1. Ti(OMe)4 adsorbed on bare Rh(111), undissociated, 1.01 molecules/nm²: vdW-DF2 shortest adsorbate–surface Ti–Rh distance 2.48 Å